DFT results

## SrZrPd4Ga4 [Cmm2], Ag substituting for Pd (site 2 of 3), 1 in 12
PET-OMat-S (machine-learned potential) results
substitutional energy: 1.14 eV

## (1 0 0)-oriented Ge2 La1 Ni2 surface [#139], film thickness 8.3 Å
LDA results
WF: 4.13 eV

## Cd4ZnSe4Te [Cm], neutral Se vacancy (site 3 of 4), 30-atom cell, from the pure elements
LDA results
remark: doubtful: it includes the strain energy of another functional's geometry
formation enthalpy: 3.38 eV

## C4 Si3 Ta1 [#156]
PBEsol results
atomic volume: 11.3 Å³ per atom

## BST50 [#99], point defect F_O (site 2 of 4), 1 out of 24
PBE results
lattice parameter a: 3.978 Å
unit cell dimension c: 8.054 Å
average distance from the dopant site to its nearest neighbor: 2.128 Å
atomic volume change ΔΩ/Ω_0: -0.830 %

## tetragonal perovskite barium titanate, neutral point defect V_O (next to 1 Ti), 30-atom host supercell, chemical potentials taken from the elemental phases
MACE-MPA-0 (machine-learned potential) results
formation enthalpy: 5.01 eV

## (1 0 0)-oriented Ag2 Pd1 Sn1 surface [#59], film thickness 9.2 Å
PBE results
WF: 4.60 eV

## Al1 As4 Ga1 In2 [#111], neutral point defect Al_In, 32-atom host supercell, chemical potentials taken from the elemental phases
LDA results
remark: doubtful: it includes the strain energy of another functional's geometry
formation enthalpy: -0.32 eV

## In4GaP3Sb2 [R3m], (11-20) surface, 6.4 Å film
PBE results
ionization potential: 4.82 eV

## bismuth oxytelluride [#69]
PBEsol results
DOS within ~0.4 eV of E_F: 0.054 states/eV per atom
maximum phonon frequency at Γ (simulation cell): 433.0 cm⁻¹

## Al1 As1 In3 Sb3 [#38]
PBEsol results
average distance from In to its 4 nearest neighbors: 2.768 Å

## Pd1 Pt1 Si2 [#31]
SevenNet-0 (machine-learned potential) results
shear modulus (VRH average): 28.82 GPa
polycrystalline Young's modulus (Hill): 81.36 GPa
Voigt-Reuss-Hill Poisson ratio ν_VRH: 0.412
isotropic aggregate V_P: 4.437 km s⁻¹
polycrystalline shear wave velocity: 1.720 km s⁻¹
Θ_D (elastic): 234.2 K

## Pd1 Se6 Ta2 [#12], freestanding sheet, layer number N = 1
PBE+D3(BJ) results
WF: 5.06 eV

## normal spinel magnesium orthotitanate, neutral point defect V_Ti, 28-atom host supercell, chemical potentials taken from the elemental phases
SevenNet-0+D3(BJ) (machine-learned potential) results
formation enthalpy: 15.74 eV

## (0 1 0)-oriented Hf4 Sn1 Zn1 surface [#12], film thickness 3.6 Å
LDA results
DOS within ~0.2 eV of E_F: 1.192 states/eV per atom

## (112̄0)-oriented ordered Cd₀.₅Zn₀.₅Te surface [#160], film thickness 8.9 Å
HSE06@PBE results
calculated E_gap: 2.36 eV